When a slab model of the antipolar orthorhombic Pbca Hf0.5Zr0.5O2 (001) surface (free-standing, 6 cation layers) ((hkl) in the 10.0 × 5.2 × 5.1 Å cell setting, Hf/Zr ordered in alternate planes, in-plane ε_xx = ε_yy = +1.5%, no adsorbates) is calculated with LDA on r2SCAN+rVV10 geometries (remark: not checked against measurements), the surface energy σ (mean of both faces, relative to the equally strained crystal) is 1.9 J/m2, the E_rel (ref. bulk m-phase, P21/c, at zero strain) is 619.9 meV per cation, the bulk energy change from the unstrained monoclinic (P21/c) phase to the parent crystal at the slab's strain is 73.0 meV per cation and the vacuum-level difference ΔE_vac between the two sides (absolute value) is 0.01 eV.

When a free-standing (11-20) film of 6 cation layers cut from α (corundum, R-3c) Al2O3 (indexed on a 4.8 × 4.8 × 13.0 Å cell, with 2 × (O replaced by NH) on each face per 36 Å² cell) is calculated with r2SCAN+rVV10 (remark: not checked against measurements), the surface energy σ (mean of both faces, relative to the crystal and free NH3 and H2O at 0 K) is 3.3 J/m2, the energy relative to the bulk α (corundum, R-3c) phase and free NH3 and H2O at 0 K is 603.6 meV per cation and the E_sub per O replaced by NH (referenced to the clean slab, NH3 consumed, H2O formed, negative if favored) is 0.812 eV.

We ran r2SCAN+rVV10 on a free-standing (10-10) film of 6 cation layers cut from wurtzite (P63mc) GaN (2×1 cell, with 2 NH3 taken up on each face per 33 Å² cell) (remark: not checked against measurements) and found that its surface energy σ (mean of both faces, relative to the crystal and free NH3 at 0 K) is 0.0 J/m2, its total energy referenced to the bulk P63mc wurtzite crystal and isolated NH3 molecules (T = 0 K) is 3.1 meV per cation and its energy of adsorption on the initially bare film, per NH3 (negative when energetically favoured) is -2.142 eV.

We ran r2SCAN+rVV10 on a free-standing HfO2 slab (parent phase: monoclinic P21/c, orientation: (001), cation layers: 6) (surface loading of 2 HF for every 26 Å² of each face) (remark: not checked against measurements) and found that its surface energy σ (mean of both faces, relative to the crystal and free HF at 0 K) is -0.7 J/m2, its excess energy over the bulk monoclinic (P21/c) polymorph and free HF molecules at 0 K is -189.8 meV per cation and its energy of adsorption on the initially bare film, per HF (negative when energetically favoured) is -2.242 eV.

We ran one-shot HSE06 on r2SCAN+rVV10 orbitals and geometries on an unsupported (001) thin film of brookite-phase TiO2 with 6 cation layers (orientation given for a 9.2 × 5.4 × 5.1 Å bulk cell, top and bottom each with 2 × (O exchanged for 2 F) per 50 Å²) (remark: not checked against measurements) and found that its surface energy σ (mean of both faces, relative to the crystal and free HF and H2O at 0 K) is -0.1 J/m2, its E(products) − E(reactants) per O replaced by 2 F when the clean slab reacts with HF and liberates H2O is -1.675 eV and its IE shift vs. bare film (from bulk E_v, avg. of both faces) is 0.64 eV.

We ran RPBE//rev-vdW-DF2 on a Rh2Si(001) slab (Pnma, #62) (outer planes as cut: Rh/Rh/Si/Rh at depths of 0.0/1.0/1.3/2.0 Å, axes: 5.5 × 3.9 × 7.4 Å) (remark: not checked against measurements) and found that its surface energy σ (at mid-range chemical potentials) is 2.2 J/m2.

When the 10-cation-layer free-standing (11-20) slab of hexagonal wurtzite ZnO (P63mc) (surface loading of 2 H2O for every 29 Å² of each face) is calculated with r2SCAN+rVV10 (remark: this method missed its lab check), the surface energy σ (mean of both faces, relative to the crystal and free H2O at 0 K) is -0.2 J/m2 and the energy of adsorption on the initially bare film, per H2O (negative when energetically favoured) is -1.397 eV.

We ran LDA on r2SCAN+rVV10 geometries on a free-standing (011) film of 12 cation layers cut from polar orthorhombic (Pca21) ZrO2 (polar axis c, 1×2 cell, with 1 × (O²⁻ added on the positive face and O²⁻ taken off on the negative face) per 76 Å² cell) (remark: not checked against measurements) and found that its surface energy σ (mean of both faces) is 1.7 J/m2, its energy difference E − E_m (m: bulk monoclinic P21/c phase) is 373.5 meV per cation, its bulk energy of the parent phase with respect to monoclinic P21/c bulk is 40.1 meV per cation and its vacuum level difference between the polar faces (positive minus negative) is -0.11 eV.

When a freestanding (110)-oriented film of rocksalt AlN (Fm-3m, 16 cation layers thick) (unpassivated) is calculated with r2SCAN+rVV10 (remark: not checked against measurements), the surface energy σ (mean of both faces) is 3.8 J/m2, the energy referenced to the bulk hexagonal wurtzite (P63mc) crystal is 631.1 meV per cation, the energy of the crystal that it was cut from relative to the bulk wurtzite (P63mc) phase is 289.1 meV per cation and the vacuum-level difference ΔE_vac between the two sides (absolute value) is 0.00 eV.

When a free-standing (111) film of 5 cation layers cut from cubic (fluorite, Fm-3m) CeO2 (with 5 H2O taken up on each face per 51 Å² cell) is calculated with PBEsol on r2SCAN+rVV10 geometries (remark: the same calculation in r2SCAN+rVV10 missed its lab check), the surface energy σ (mean of both faces, relative to the crystal and free H2O at 0 K) is -0.4 J/m2 and the energy of adsorption on the initially bare film, per H2O (negative when energetically favoured) is -0.761 eV.